Simulation summary

- Mg3Ag4Zn2In2 intermetallic [P-3m1]: r²SCAN imaginary part of the dielectric constant due to interband transitions at 3 eV 9.4, imaginary part of the dielectric constant due to interband transitions at 5 eV 1.8
- dysprosium diselenide [P4/nmm]: r²SCAN imaginary part of the dielectric constant due to interband transitions at 3 eV 2.1, imaginary part of the dielectric constant due to interband transitions at 5 eV 12
- V2MoRu3 intermetallic [P4/mmm]: r²SCAN imaginary part of the dielectric constant due to interband transitions at 3 eV 35, imaginary part of the dielectric constant due to interband transitions at 5 eV 12
- VW5Ir6 [Immm]: r²SCAN imaginary part of the dielectric constant due to interband transitions at 3 eV 26, imaginary part of the dielectric constant due to interband transitions at 5 eV 15
- Ti4Pt5Al intermetallic [P4/mmm]: r²SCAN imaginary part of the dielectric constant due to interband transitions at 0.5 eV 69, imaginary part of the dielectric constant due to interband transitions at 0.75 eV 39, imaginary part of the dielectric constant due to interband transitions at 1 eV 51, imaginary part of the dielectric constant due to interband transitions at 1.25 eV 35, imaginary part of the dielectric constant due to interband transitions at 1.5 eV 24, imaginary part of the dielectric constant due to interband transitions at 2 eV 21
- U2AsON [P3m1]: r²SCAN imaginary part of the dielectric constant due to interband transitions at 3 eV 9.7, imaginary part of the dielectric constant due to interband transitions at 5 eV 5.6
- magnesium indium tin selenide (MgIn4SnSe8) [R3m]: r²SCAN+rVV10 imaginary part of the dielectric constant due to interband transitions at 3 eV 4.8, imaginary part of the dielectric constant due to interband transitions at 5 eV 11
- Zr2Zn16Ga intermetallic [R3m]: r²SCAN imaginary part of the dielectric constant due to interband transitions at 0.5 eV 49, imaginary part of the dielectric constant due to interband transitions at 0.75 eV 47, imaginary part of the dielectric constant due to interband transitions at 1 eV 36, imaginary part of the dielectric constant due to interband transitions at 1.25 eV 32, imaginary part of the dielectric constant due to interband transitions at 1.5 eV 29, imaginary part of the dielectric constant due to interband transitions at 2 eV 28
- ZrRh intermetallic [Cmcm]: r²SCAN imaginary part of the dielectric constant due to interband transitions at 0.5 eV 66, imaginary part of the dielectric constant due to interband transitions at 0.75 eV 35, imaginary part of the dielectric constant due to interband transitions at 1 eV 23, imaginary part of the dielectric constant due to interband transitions at 1.25 eV 20, imaginary part of the dielectric constant due to interband transitions at 1.5 eV 20, imaginary part of the dielectric constant due to interband transitions at 2 eV 22
- copper gold germanide (Cu4Au5Ge) [P4/mmm]: r²SCAN imaginary part of the dielectric constant due to interband transitions at 3 eV 8.6, imaginary part of the dielectric constant due to interband transitions at 5 eV 5.2
- TiNiZnAl intermetallic [F-43m]: r²SCAN imaginary part of the dielectric constant due to interband transitions at 3 eV 16, imaginary part of the dielectric constant due to interband transitions at 5 eV 10
- D022 NbNi3: r²SCAN imaginary part of the dielectric constant due to interband transitions at 0.5 eV 3.8, imaginary part of the dielectric constant due to interband transitions at 0.75 eV 22, imaginary part of the dielectric constant due to interband transitions at 1 eV 25, imaginary part of the dielectric constant due to interband transitions at 1.25 eV 31, imaginary part of the dielectric constant due to interband transitions at 1.5 eV 30, imaginary part of the dielectric constant due to interband transitions at 2 eV 37